First-principles data

DFT-r2SCAN predicts that a Zn atom (bonded to 5 O; to 6 O without the defect; 2.28 Å from the defect) at interstitial H (charge -1; as a hydroxyl; nearest metals Zn at 2.2 Å, Zn at 2.3 Å, In at 2.5 Å, In at 2.6 Å and In at 2.7 Å) in melt-quenched amorphous InGaZnO4 (quench rate 270 K/ps) (remark: not checked against measurements; a learned potential made the glass; metals trap two of the electrons, and in HSE06 such forms are almost never as stable as charge +1; includes a lasting rearrangement of the glass; without the cell's charged background, about 0.2 eV higher per unit of positive charge; with the core hole its sign may differ) has a ΔEB(Zn 1s, initial state) with respect to the pristine-film Zn average of 0.03 eV and a Zn 1s binding energy shift without final-state effects, relative to the same atom in the absence of the defect of 0.20 eV.

DFT-r2SCAN predicts that a Zn atom (bonded to 4 O; 3.33 Å from the defect) at an O vacancy (charge +2; the missing O was bonded to 3 Ga; nearest metals Ga at 2.5 Å, Ga at 2.7 Å, Ga at 3.3 Å, Zn at 3.3 Å and Zn at 3.4 Å) in amorphous indium gallium zinc oxide with an atomic ratio of In:Ga:Zn = 1:2:1 (remark: not checked against measurements; a learned potential made the glass; includes a lasting rearrangement of the glass; without the cell's charged background, about 0.2 eV higher per unit of positive charge; with the core hole its sign may differ) has a ΔEB(Zn 1s, initial state) with respect to the pristine-film Zn average of 0.01 eV and a Zn 1s binding energy shift without final-state effects, relative to the same atom in the absence of the defect of -0.07 eV.

DFT-r2SCAN gives a Zn atom (bonded to 4 O; 3.38 Å from the defect) at interstitial H (charge -1; as a hydroxyl; nearest metals Zn at 2.4 Å, Ga at 2.5 Å, Zn at 3.0 Å, In at 3.2 Å and Ga at 3.3 Å) in amorphous indium gallium zinc oxide with an atomic ratio of In:Ga:Zn = 4:2:3 (remark: not checked against measurements; a learned potential made the glass; it may ionize in a larger cell; metals trap two of the electrons, and in HSE06 such forms are almost never as stable as charge +1; includes a lasting rearrangement of the glass; without the cell's charged background, about 0.2 eV higher per unit of positive charge; with the core hole its sign may differ) a ΔEB(Zn 1s, initial state) with respect to the pristine-film Zn average of -0.33 eV and a Zn 1s binding energy shift without final-state effects, relative to the same atom in the absence of the defect of -0.14 eV.

DFT-r2SCAN predicts that a Zn atom (bonded to 4 O; 3.44 Å from the defect) at an O vacancy (charge +2; the missing O was bonded to 2 In and 1 Ga; nearest metals In at 2.3 Å, In at 2.4 Å, Ga at 2.6 Å, Zn at 3.4 Å and Ga at 3.5 Å) in amorphous indium gallium zinc oxide with an atomic ratio of In:Ga:Zn = 3:1:2 (remark: not checked against measurements; a learned potential made the glass; without the cell's charged background, about 0.2 eV higher per unit of positive charge; with the core hole its sign may differ) has a ΔEB(Zn 1s, initial state) with respect to the pristine-film Zn average of 0.28 eV and a Zn 1s binding energy shift without final-state effects, relative to the same atom in the absence of the defect of 0.02 eV.

DFT-r2SCAN gives a Zn atom (bonded to 5 O; 3.54 Å from the defect) at an O vacancy (charge 0; the missing O was bonded to 1 In, 1 Ga and 2 Zn; nearest metals Ga at 1.7 Å, Zn at 1.7 Å, Zn at 1.9 Å, In at 2.8 Å and Ga at 3.5 Å) in amorphous In-Ga-Zn oxide (In:Ga:Zn = 1:3:6) (remark: not checked against measurements; a learned potential made the glass; with the core hole its sign may differ) a ΔEB(Zn 1s, initial state) with respect to the pristine-film Zn average of 0.14 eV and a Zn 1s binding energy shift without final-state effects, relative to the same atom in the absence of the defect of 0.04 eV.

DFT-r2SCAN predicts that a Zn atom (bonded to 5 O; 2.16 Å from the defect) at an O vacancy (charge +2; the missing O was bonded to 2 In and 1 Zn; nearest metals In at 2.1 Å, Zn at 2.2 Å, In at 2.6 Å, In at 3.3 Å and In at 3.4 Å) in amorphous indium gallium zinc oxide with an atomic ratio of In:Ga:Zn = 10:1:1 (remark: not checked against measurements; a learned potential made the glass; without the cell's charged background, about 0.2 eV higher per unit of positive charge; with the core hole its sign may differ) has a ΔEB(Zn 1s, initial state) with respect to the pristine-film Zn average of 0.20 eV and a Zn 1s binding energy shift without final-state effects, relative to the same atom in the absence of the defect of 0.60 eV.

DFT-r2SCAN gives a Zn atom (bonded to 3 O; 3.46 Å from the defect) at an O vacancy holding two H (charge +2; as one H on metal and a hydroxyl; the missing O was bonded to 1 In, 1 Ga and 2 Zn; nearest metals In at 2.0 Å, Zn at 2.2 Å, Zn at 2.4 Å, Ga at 2.6 Å and Zn at 3.5 Å) in amorphous indium gallium zinc oxide with an atomic ratio of In:Ga:Zn = 1:1:2 (remark: not checked against measurements; a learned potential made the glass; includes a lasting rearrangement of the glass; without the cell's charged background, about 0.2 eV higher per unit of positive charge; with the core hole its sign may differ) a ΔEB(Zn 1s, initial state) with respect to the pristine-film Zn average of 0.50 eV and a Zn 1s binding energy shift without final-state effects, relative to the same atom in the absence of the defect of -0.36 eV.

DFT-r2SCAN gives a Zn atom (bonded to 4 O; 3.90 Å from the defect) (the higher in shift of 2 such) at an O vacancy holding one H (charge -1; as H on metal; the missing O was bonded to 1 In and 3 Zn; nearest metals Zn at 1.5 Å, Zn at 2.0 Å, Zn at 2.1 Å, In at 2.1 Å and In at 3.5 Å) in amorphous In-Zn oxide (In:Zn = 1:3) (remark: not checked against measurements; a learned potential made the glass; it may ionize in a larger cell; metals trap two of the electrons, and in HSE06 such forms are almost never as stable as charge +1; without the cell's charged background, about 0.2 eV higher per unit of positive charge; with the core hole its sign may differ) a ΔEB(Zn 1s, initial state) with respect to the pristine-film Zn average of 0.23 eV and a Zn 1s binding energy shift without final-state effects, relative to the same atom in the absence of the defect of -0.09 eV.

DFT-r2SCAN predicts that a Zn atom (bonded to 4 O; 2.42 Å from the defect) at interstitial H (charge -1; as H on metal; nearest metals Ga at 1.6 Å, Ga at 2.4 Å, Zn at 2.4 Å, Zn at 2.9 Å and In at 3.2 Å) in amorphous indium gallium zinc oxide with an atomic ratio of In:Ga:Zn = 5:1:6 (remark: not checked against measurements; a learned potential made the glass; usually not the lowest form at this charge; without the cell's charged background, about 0.2 eV higher per unit of positive charge; with the core hole its sign may differ) has a ΔEB(Zn 1s, initial state) with respect to the pristine-film Zn average of 0.04 eV and a Zn 1s binding energy shift without final-state effects, relative to the same atom in the absence of the defect of -0.05 eV.

DFT-r2SCAN gives a Zn atom (bonded to 4 O; 3.58 Å from the defect) at interstitial H (charge +1; as a hydroxyl; nearest metals Ga at 2.4 Å, In at 2.6 Å, In at 2.7 Å, In at 2.8 Å and In at 3.1 Å) in amorphous indium gallium zinc oxide with an atomic ratio of In:Ga:Zn = 2:1:3 (remark: not checked against measurements; a learned potential made the glass; without the cell's charged background, about 0.2 eV higher per unit of positive charge; with the core hole its sign may differ) a ΔEB(Zn 1s, initial state) with respect to the pristine-film Zn average of 0.44 eV and a Zn 1s binding energy shift without final-state effects, relative to the same atom in the absence of the defect of 0.21 eV.

DFT-r2SCAN predicts that a Zn atom (bonded to 4 O; 3.53 Å from the defect) at an O vacancy holding two H (charge 0; as two H on metals; the missing O was bonded to 1 In and 3 Zn; nearest metals Zn at 2.0 Å, Zn at 2.1 Å, In at 2.4 Å, Zn at 2.6 Å and Zn at 2.6 Å) in amorphous In-Zn oxide (In:Zn = 1:5) (remark: not checked against measurements; a learned potential made the glass; with the core hole its sign may differ) has a ΔEB(Zn 1s, initial state) with respect to the pristine-film Zn average of -0.16 eV and a Zn 1s binding energy shift without final-state effects, relative to the same atom in the absence of the defect of 0.12 eV.

DFT-r2SCAN predicts that a Zn atom (bonded to 4 O; 3.83 Å from the defect) at interstitial H (charge -1; as H on metal; nearest metals Zn at 1.6 Å, Zn at 1.7 Å, Zn at 2.2 Å, Zn at 2.8 Å and Zn at 3.2 Å) in a-Ga-Zn-O (cation ratio Ga:Zn = 1:5) (remark: not checked against measurements; a learned potential made the glass; usually not the lowest form at this charge; includes a lasting rearrangement of the glass; without the cell's charged background, about 0.2 eV higher per unit of positive charge; with the core hole its sign may differ) has a ΔEB(Zn 1s, initial state) with respect to the pristine-film Zn average of -0.02 eV and a Zn 1s binding energy shift without final-state effects, relative to the same atom in the absence of the defect of 0.03 eV.

DFT-r2SCAN predicts that a Zn atom (bonded to 4 O; 3.58 Å from the defect) at an O vacancy holding one H (charge -1; as H on metal; the missing O was bonded to 1 Ga and 2 Zn; nearest metals Ga at 1.9 Å, Zn at 2.0 Å, Zn at 2.5 Å, Zn at 3.5 Å and Zn at 3.6 Å) in amorphous indium gallium zinc oxide with an atomic ratio of In:Ga:Zn = 1:1:4 (remark: not checked against measurements; a learned potential made the glass; metals trap two of the electrons, and in HSE06 such forms are almost never as stable as charge +1; includes a lasting rearrangement of the glass; without the cell's charged background, about 0.2 eV higher per unit of positive charge; with the core hole its sign may differ) has a ΔEB(Zn 1s, initial state) with respect to the pristine-film Zn average of -0.48 eV and a Zn 1s binding energy shift without final-state effects, relative to the same atom in the absence of the defect of 0.04 eV.